r²SCAN+rVV10 predicts that a free-standing (-101) slab of monoclinic (P21/c) Hf0.5Zr0.5O2 with 8 cation layers (Hf planes alternating with Zr planes, H2O coverage: 1 per 35 Å² cell on each face) (remark: not checked against measurements) has a ΔE vs. bulk m-phase (P21/c) and free H2O at 0 K of 247.9 meV per cation.

r²SCAN on r²SCAN+rVV10 geometries predicts that a free-standing (100) slab of polar orthorhombic (Pca21) HfO2 with 8 cation layers (polar along c, each face carrying 2 H2O per 25 Å² surface cell) (remark: not checked against measurements) has a ΔE vs. bulk m-phase (P21/c) and free H2O at 0 K of 41.7 meV per cation and a polymorph energy of the bulk from which the slab was cut, measured from the monoclinic (P21/c) bulk of 61.7 meV per cation.

one-shot HSE06 on r²SCAN+rVV10 orbitals and geometries gives a free-standing (010) slab of polar orthorhombic (Pca21) ZrO2 with 6 cation layers (polar along c, each face carrying 1 H2O per 27 Å² surface cell) (remark: not checked against measurements) a ΔE vs. bulk m-phase (P21/c) and free H2O at 0 K of 272.8 meV per cation and a polymorph energy of the bulk from which the slab was cut, measured from the monoclinic (P21/c) bulk of 62.4 meV per cation.